At the rev-vdW-DF2 level, the reaction Co(acac)2* → Co(CH3C(O)CHC(CH2)O)(acac)* + H* on Co/Si-terminated CoSi(100) precovered with 1.9 acac per nm² (1.56 nm² cell, acac: acetylacetonate) shows a dTS(C-H), breaking bond of 1.58 Å, a TS imaginary mode frequency with a frozen slab (absolute value) of 996 1/cm, a transition-state net Bader charge of the adsorbate of -0.71 e and a ZPE correction to Ea,fwd of -0.17 eV. According to hybrid DFT (HSE06), a vanadium substitutional on Mg in B1 MgO (charge +1, spin 1, about D4h symmetry, nucleus: Mg with 6 O at 2.08 to 2.13 Å, 3.0 Å from the atom with the most spin, mean of 8 alike) (remark: the isotropic part lacks core polarization) has a ²⁵Mg Fermi contact term a_iso of -0.42 MHz and a ²⁵Mg axial hyperfine parameter b (A∥ = a + 2b) of -0.17 MHz. At the r²SCAN+rVV10//rev-vdW-DF2 level, NO on the (0001) surface of ruthenium precovered with 5.9 chlorine atoms per nm² (A = 1.02 nm²) (remark: the same calculation in rev-vdW-DF2 missed its lab check on clean surfaces) shows an Ead (negative = bound) of -2.62 eV and a ΔΔE_ads vs. clean surface (positive = weaker binding) of 0.28 eV. At the DFT (r2SCAN) level, a Zn atom (with a share of the trapped electrons; neighbours O at 1.94 and 1.98 Å; nearest metal Zn at 2.58 Å; 2.56 Å from the defect) at an O vacancy holding one H (charge -1; as H on metal; the missing O was bonded to 1 Ga and 3 Zn; nearest metals Ga at 1.8 Å, Zn at 2.6 Å, Zn at 2.6 Å, Zn at 2.7 Å and Ga at 2.8 Å) in Ga-Zn-O in the amorphous phase (Ga:Zn at. ratio 1:1) (remark: such values missed their lab check; a learned potential made the glass; metals trap two of the electrons; includes a lasting rearrangement of the glass) shows a QCC C_Q for Zn-67 of 41.1 MHz and an asymmetry parameter η of the electric field gradient tensor of 0.52. At the DD-PBE0 on HSE06 geometries level, a pair made of a Cu interstitial defect and a La substitutional on Al (Cu_i–La_Al) in alpha-Al2O3 (charge 0, spin 1/2, about C1 symmetry, nucleus: Al with 6 O at 1.77 to 2.11 Å, 4.08 Å from the atom with the most spin) (remark: this charge is never the stable one; the isotropic part lacks core polarization) shows an a_iso(²⁷Al) of 30.5 MHz and an axial part b of the aluminum-27 hyperfine interaction (A∥ = A_iso + 2b) of 1.58 MHz. According to DFT (r2SCAN), an O atom (bonded to 4 Ga; 2.66 Å from the defect) at interstitial H (charge -1; as H on metal; nearest metals Ga at 1.7 Å, Ga at 1.9 Å, Ga at 2.7 Å, Ga at 3.3 Å and Ga at 3.4 Å) in amorphous Ga-Zn oxide (Ga:Zn = 5:1) (remark: such values missed their lab check; a learned potential made the glass; usually not the lowest form at this charge) has a ¹⁷O C_Q of -2.79 MHz and an asymmetry parameter η of the electric field gradient tensor of 0.85. According to HSE06 at r²SCAN's lattice, a pair made of a S substitutional on N and a Mn substitutional on Ga (S_N–Mn_Ga) in wurtzite GaN (charge 0, Cs symmetry, local vibrational mode: the 2nd highest of 3, in a phonon gap) (remark: its lab check passed, but had no case like this) has a harmonic vibrational frequency of 409 1/cm. At the HSE06 on r²SCAN geometries level, an H atom (of a hydroxyl; nearest O at 0.994 and 1.72 Å; its O has In at 2.15 Å (which has 6 O), In at 2.17 Å (5 O), In at 2.40 Å (6 O)) at interstitial H (charge +1; as a hydroxyl; nearest metals In at 2.6 Å, Ga at 2.6 Å, In at 2.7 Å, In at 3.1 Å and In at 3.2 Å) in amorphous In-Ga-Zn-O (In:Ga:Zn = 2:1:3) (remark: such values missed their lab check, which had only other elements; a learned potential made the glass; includes a lasting rearrangement of the glass) shows a ²H C_Q of 0.207 MHz and an asymmetry parameter η of the electric field gradient tensor of 0.06. According to r²SCAN+rVV10, a parallel bilayer of GaSe with its upper layer shifted 1/6 of the cell's long diagonal from AbbA AbbA stacking (at +4% biaxial strain, sites lettered from the bottom, anions in capitals, AbbA BccB is at 1/3) (remark: not checked against measurements) has a relative energy with respect to AbbA BccB stacking of 51.84 meV per unit cell, a spacing of the atomic planes bounding the van der Waals gap of 3.651 Å and a Δφ (electrostatic potential in vacuum, above minus below) of -1.6 mV. According to r²SCAN-D4/SMD//B3LYP-D4 with 12 explicit outer waters, the aqueous equilibrium [Zn(C10H13N2O8)]⁻ ⇌ [Zn(C10H12N2O8)]²⁻ + H⁺ (ligand, in any protonation state: ethylenediaminetetraacetate) (remark: the same calculation in ωB97M-V/SMD missed its lab check; the method's mean absolute error on like measurements is 2.6 log units) has a pK_a at 25 °C of 4.8. According to RPBE, diffusion of the pair of substitutional Cl and a vacancy on Sc sites along the Σ5 (210)[001] symmetric tilt grain boundary in L12 Al3Sc (remark: not checked against measurements) has a defect segregation energy with respect to bulk Al3Sc (negative = bound) of -1.53 eV. According to rev-vdW-DF2 with HSE06 band edges, an Au substitutional on Mg (Au_Mg) in MgZnSe2 (P-4m2) (ordered alloy, chemical potentials referenced to the elemental phases) (remark: not checked against measurements) has a defect formation energy E^f for a mid-gap Fermi level of 3.53 eV and a preferred defect charge q with the electron chemical potential at mid-gap of -1 e. At the LAK ΔSCF on r²SCAN geometries level, a Hf atom (bonded to 7 O at 1.97 to 2.34 Å; bonded to the added O; 2.8 Å into the monoclinic HfO2(010) from the electrode's outer plane) at interstitial O (3.8 Å into the monoclinic HfO2(010) from the electrode's outer plane) in a stack of Mo(110)/monoclinic HfO2(010)/Mo(110) with an excess of 5.6 O atoms nm⁻² (remark: atoms' shifts narrowly missed their lab check; one small model of the interface; includes a wider rearrangement of the stack; atoms move off their sites; without the defect, a final state screened by an electron from the metal, up to 1 eV under the poorly screened one; a final state screened by an electron from the metal, up to 1 eV under the poorly screened one; the frozen core made Hf's shifts 21% too large in test molecules) shows a Hf 4f core-level shift relative to the same atom in the defect-free structure of 0.18 eV. At the DFT (r2SCAN) level, an extra Nb atom in amorphous NbN (relaxed from the largest voids, mean over sites) (remark: a learned potential made the glass) shows a Bader charge of Nb at the transition state of the easiest hop of 1.44 e, a QTAIM atomic volume of Nb at the saddle point of the hop with the smallest migration barrier of 14.1 Å3, a magnetic moment of Nb at the saddle point of the lowest-barrier hop of 0 μB and a closest-atom distance from Nb at the transition state of the lowest-barrier diffusion hop of 2.00 Å. According to HSE06-D3(BJ)//r²SCAN+rVV10, the reaction H2(g) + Cl* → H* + HCl(g) (exchange with a surface group; the molecule's H atom bonds to the surface group's Cl atom, and the rest of the molecule stays on the surface) at a surface Ga atom on GaP(110), otherwise clean (adsorbate on an adjacent P: H, cell area: 1.25 nm²) (remark: not checked against measurements; the saddle covers only part of the step) has a ΔE‡ from the start of the reaction path of 0.88 eV, a transition state energy ETS referenced to the non-interacting reactants of 0.72 eV, a reverse barrier (from the adsorbed state) of 0.90 eV and an overall energy barrier including desorption (largest rise from any state to a subsequent one) of 1.25 eV. At the RPBE level, the Al_Ta substitutional defect at the (10-12) twin boundary in WC-type TaN (solute concentration at the boundary of 1 atom/0.69 nm²) (remark: not checked against measurements) shows a change in ideal work of separation per segregant atom, Rice-Wang thermodynamic model, segregant remaining at its as-fractured site (negative if embrittling) of -0.39 eV. At the r²SCAN with HSE06 band edges level, a Ru interstitial defect (Ru_i) in MgZnO2 (Pmc2_1) (ordered alloy, chemical potentials referenced to the elemental phases) (remark: a lower state may be missing; an unsure finite-size correction; not checked against measurements) shows a defect formation energy E^f for a mid-gap Fermi level of 4.14 eV and a preferred defect charge q with the electron chemical potential at mid-gap of 2 e. At the RPBE//rev-vdW-DF2 level, H2O2* → OOH* + H* on Mo(110) precovered with 10.7 O/nm² (A = 1.12 nm²) (remark: not checked against measurements; an adsorbed state may be short-lived; the layer rearranges into a lower form than its reference; a bond is so stretched that an adsorbate may be little more than its pieces; a pose with a barely broken bond is lower; includes a transfer of charge that depends on the cell, and is probably overstated; the layer has a lower arrangement that the search missed) shows a reaction energy with each species adsorbed separately of -1.03 eV. According to RPBE//rev-vdW-DF2, the reaction CH3CH(CH3)NCCH2* → CH3C(CH3)NCCH2* + H* on Ni/Si-terminated NiSi(010) (axes b < a < c) (remark: not checked against measurements) has a reaction energy with each species adsorbed separately of 0.27 eV. According to HSE06-D3(BJ)//r²SCAN+rVV10, the reaction H2O(g) → OH* + H* (dissociative adsorption; OH goes to the In atom and H to the As atom) at two bonded surface atoms (bare In and bare As) on InAs(110) surface without adsorbates (surface supercell of 1.57 nm²) (remark: not checked against measurements) has an adsorption energy before reaction (negative if bound) of -0.82 eV and a ΔE_rxn from the separated reactants to the product of 0.30 eV. According to hybrid DFT (HSE06), a pair made of a W substitutional on Hf and a C substitutional on O (W_Hf–C_O) in HfZrO4 (Pc) (polar orthorhombic phase, Hf and Zr in alternate (001) planes, charge +1, spin 1/2, on the O site with 2 Hf and 1 Zr at a mean 2.11 Å, about C1 symmetry, nucleus: O with 1 W at 2.01 Å and 2 Zr at 2.10 to 2.22 Å, 2.78 Å from the atom with the most spin) (remark: this charge is never the stable one) has a spin-up minus spin-down p occupation in the atom's PAW sphere of 0.026 electrons. According to HSE06 ΔSCF, an O atom (bonded to 1 Si at 1.57 Å and 1 Hf at 1.96 Å with an angle of 158°; 4.3 Å from the defect's centre; 0.8 Å into the amorphous SiO2 from the interface) at interstitial H (charge -1; 0.5 Å into the amorphous SiO2 from the interface) in a stack of m-HfO2(001) on a-SiO2 (remark: atoms' shifts narrowly missed their lab check; one small model of the interface; includes this model's interface dipole) has an O 1s XPS peak shift on the binding-energy scale, measured from the mean position inside the defect-free monoclinic-phase HfO2 of -0.38 eV. According to DD-r²SCAN + one-dimensional multiphonon theory with HSE06 coupling, a Cr substitutional on Zn (Cr_Zn) in B4 ZnO (net magnetization 2 μB (q = +2), 3 μB (q = +1)) (remark: from an extrapolated curve; other routes probably dominate; such values missed their lab check badly, and real capture can be far faster) has a σn (direct multiphonon, 300 K, q = +2) of 2.8e-16 cm². At the PBEsol on HSE06 geometries level, a Ti substitutional on Ge (Ti_Ge) in alpha-quartz GeO2 (charge +1, spin 1/2, about C1 symmetry, nucleus: O with 1 Ge at 1.76 Å and 1 Ti at 1.76 Å, 2.88 Å from the atom with the most spin) (remark: a lower, rearranged state exists) shows an isotropic ¹⁷O HFCC of -2.23 MHz, an electron–nuclear dipolar coupling constant T for ¹⁷O (A∥ = A_iso + 2T) of -8.04 MHz, a ¹⁷O quadrupole coupling constant of -4.47 MHz and a Voronoi atomic spin population ρ of 0.052 electrons. According to r²SCAN+rVV10, the reaction N-SiH2(NHtBu)* + H → N-SiH(NHtBu)* + H2 (hydrogen abstraction by a radical; following N-H* + SiH2(NHtBu)2 → N-SiH2(NHtBu)* + tBuNH2; the grafted Si is bonded to one NH of the surface) on β-Si3N4(0001) with 6.0 NH2 and 6.0 NH per nm² (1.50 nm² cell) (remark: charges from the smooth valence density) has a Bader charge on the reacting Si atom in the transition state of 2.87 e. According to ωB97M-V//ωB97X-D3(BJ), the H-loss channel forming Se(NiPr2)⁻ in DEA to gaseous SeH(NiPr2) (remark: not checked against measurements) has an Eth (thermochemical, 0 K) of 1.29 eV. According to r²SCAN+rVV10, Hf0.5Zr0.5O2 in the polar orthorhombic phase (space group Pca2_1, No. 29) with uncompensated V_O on 1.56% of O sites (film orientation (111), biaxial strain +2%, one Hf16Zr16O63 SQS, switching path: uniform, polar ↔ spacer layer swap) (remark: not checked against measurements) has an energy of the switched state relative to the initial state, with the dopant sites unchanged of 4.5 meV per formula unit, a ½ΔP on switching, c-axis component of 48.9 μC/cm² and a projection of the spontaneous electric polarisation onto the film normal of 27.9 μC/cm². At the r²SCAN-D4//ωB97X-D3(BJ) level, the gas-phase dissociative electron attachment e⁻ + Mo(CO)5(SMe2) → Mo(CO)4(SMe2)⁻ + CO (remark: not checked against measurements) shows an Eth (thermochemical, 0 K) of 0.23 eV. At the PBEsol + Landauer transport level, Ru replacing Ti at the (131) twin boundary of C54-type TiSi2 (solute coverage 1.37 nm⁻², axes a < b < c) (remark: the same calculation in r2SCAN missed its lab check on pure metals' clean boundaries; may not be converged) shows a solute-induced increase in specific grain boundary resistance of 0.010 fΩ m², an area-specific resistance of 1.93 fΩ m², a mean probability of electron backscattering at the interface of 54.6 % and a conductance per area from the Landauer formula of 0.2828 ×10¹⁵ S/m². At the r²SCAN+rVV10 level, halite-structure MgO with 1 Zr at Mg sites plus 1 Mg vacancy, 16 formula units per cell (most favorable arrangement found, cell and ions relaxed, space group I4/mmm, referred to pseudo-cubic axes a ≤ b ≤ c) (remark: this method missed its lab check) shows a soft phonon frequency for polarization along a of 268 1/cm, a soft-mode frequency ωs in the b direction of 268 1/cm, a soft TO mode frequency for E ∥ c of 287 1/cm, a soft-mode fraction of the ionic dielectric constant along a of 0.13, a relative contribution of the soft mode to the lattice dielectric constant along b of 0.13 and a soft-mode share of the c-axis lattice permittivity of 0.43. At the r²SCAN+rVV10 on rescaled rev-vdW-DF2 geometries level, Ir substituting for one Co atom at a depth of 4.1 Å in Al/Co-terminated CoAl(110) (remark: the same calculation in rev-vdW-DF2 missed its lab check on pure metals; the slab may have a lower magnetic state) shows a reaction energy for substituting Ir for Co, consuming solid Ir and forming ferromagnetic solid Co of -0.87 eV. According to LAK on r²SCAN geometries, an O atom (bonded to 3 In and 1 Zn; 3.05 Å from the defect) at an O vacancy holding one H (charge -1; as H on metal; the missing O was bonded to 3 In; nearest metals In at 1.7 Å, In at 1.9 Å, In at 2.2 Å, In at 3.3 Å and In at 3.7 Å) in amorphous In-Zn oxide (In:Zn = 2:1) (remark: such values missed their lab check; a learned potential made the glass; it may ionize in a larger cell; metals trap two of the electrons, and in HSE06 such forms are almost never as stable as charge +1; the sign means little, as η is near 1) has a ¹⁷O C_Q of 0.88 MHz.